{"compound": "sulvanite-type copper tantalum sulfide", "space_group": "#215", "method": "DFT (r2SCAN)", "electron effective mass [electron masses]": 1.20}
{"compound": "WMoTe4", "space_group": "P-3m1", "method": "rev-vdW-DF2", "electron effective mass [electron masses]": 0.49}
{"compound": "LiGaSe2", "space_group": "I-42d", "method": "DFT (PBEsol)", "electron effective mass [electron masses]": 0.23}
{"compound": "Cd3Se4Zn", "space_group": "#156", "system": "-2.25% (0001) biaxial strain", "method": "PBE+D3(BJ)", "electron effective mass [electron masses]": 0.07}
{"compound": "CsYCdSe3", "space_group": "Cmcm", "system": "+1.2% shear strain between [010] and [001]", "method": "DFT (LDA)", "remark": "doubtful", "electron effective mass [electron masses]": 0.53}
{"compound": "HgS2Zn", "space_group": "#156", "method": "DFT (PBE)", "electron effective mass [electron masses]": 0.08}
{"compound": "GaIn3Se4", "space_group": "#156", "method": "r2SCAN+D3(BJ)", "electron effective mass [electron masses]": 0.11}
{"compound": "AsGa5P4", "space_group": "#44", "method": "optB88-vdW", "electron effective mass [electron masses]": 0.07}
{"compound": "Ba2O6SnTi", "space_group": "#123", "system": "[110] axis strained by +4.5%, remaining dimensions unchanged", "method": "DFT (PBEsol)", "electron effective mass [electron masses]": 0.29}
{"compound": "AlGa3N4", "space_group": "#8", "method": "DFT (PBEsol)", "electron effective mass [electron masses]": 0.21}
{"compound": "InGaAl8P10", "space_group": "Cm", "system": "on the lattice of InGaAl8As10", "method": "PBE+D3(BJ)", "electron effective mass [electron masses]": 0.13}
{"compound": "Al3AsGaP3", "space_group": "#8", "system": "-1% (001) biaxial strain", "method": "DFT (PBEsol)", "electron effective mass [electron masses]": 0.33}